Calculated properties

formula, symmetry, case, method, remark, result
Ta₃Ti₃Ge₂, "R32, no. 155", 1 + 1 superlattice, SCAN+rVV10, -, density of states N(E) averaged over approximately E_F ± 0.4 eV 1.155 states/eV per atom
VPdIr₂Pt₂, "Cm, no. 8", 2 + 2 superlattice, LDA, -, density of states N(E) averaged over approximately E_F ± 0.4 eV 1.107 states/eV per atom
ordered CaHf₀.₅Ti₀.₅Sb₂, "P2/m, no. 10", 1 + 1 superlattice, vdW-DF, -, density of states N(E) averaged over approximately E_F ± 0.4 eV 0.393 states/eV per atom
gamma-MoC, "P6̄m2, no. 187", -, GGA-PBEsol, -, density of states N(E) averaged over approximately E_F ± 0.4 eV 0.232 states/eV per atom
CaMgLa2Ga8, P-4m2, 1 + 1 superlattice, rev-vdW-DF2, -, density of states N(E) averaged over approximately E_F ± 0.4 eV 0.572 states/eV per atom
Ag₄PtAu, "P3̄m1, no. 164", 2 + 2 superlattice, LDA, -, density of states N(E) averaged over approximately E_F ± 0.4 eV 0.326 states/eV per atom
LaCoSiP, "P4/nmm, no. 129", -, HSE, "doubtful: the cells may be in different spin or electronic states, so their differences needn't come from the stated change", density of states N(E) averaged over approximately E_F ± 0.4 eV 0.327 states/eV per atom; spin polarization around the Fermi energy 20.61 %; max. atomic spin moment m_s 0.856 μ_B
MoNi3Cu2Pd2, Pm, 2 + 2 superlattice, HISS, -, density of states N(E) averaged over approximately E_F ± 0.4 eV 0.472 states/eV per atom
TaPt2Ni, I4/mmm, -, WC, -, density of states N(E) averaged over approximately E_F ± 0.4 eV 0.493 states/eV per atom
TiTaNbCo, F-43m, -, GGA-PBEsol, -, density of states N(E) averaged over approximately E_F ± 0.4 eV 0.967 states/eV per atom
L10 VIr, -, -, AM05, -, density of states N(E) averaged over approximately E_F ± 0.4 eV 1.084 states/eV per atom
TaCo₂, "Cmmm, no. 65", -, GGA-PBEsol, -, density of states N(E) averaged over approximately E_F ± 0.4 eV 0.647 states/eV per atom